First-principles data

r²SCAN+rVV10 run on SrNiAuZn [R3m] finished: formation energy = -0.3 eV/atom
DFT (PBEsol) run on NaCeOsH6 [F-43m], at 8 GPa finished: cell length a = 6.905 Å, crystal density = 7.250 g cm⁻³, mean nearest-neighbor separation = 1.876 Å, mean Ce-site bond distance (CN = 12) = 2.441 Å
DFT (r2SCAN) run on YNbSn [P4/nmm] finished: electronic DOS in a window of about ±0.2 eV centered on the Fermi energy = 1.026 states/eV per atom, direction-averaged Drude plasma frequency = 3.011 eV, intraband plasma frequency ωp (E ∥ ab) = 3.231 eV, Drude plasma energy ħω_p along the c axis = 2.513 eV, mean ρ0 × λ over crystal directions = 16.05 10⁻¹⁶ Ω m², ρ0λ within the basal plane = 14.23 10⁻¹⁶ Ω m²
DFT (r2SCAN) run on SrNa2SiS3Se [Cm] finished: formation energy = -1.5 eV/atom